Simulation summary

With CHGNet 0.3.0 (machine-learned potential), we obtain for In2CuGeO6 [P-6m2] (under biaxial strain of +1.5% in the (11-20) plane) an average volume per atom of 12.2 Å³ per atom.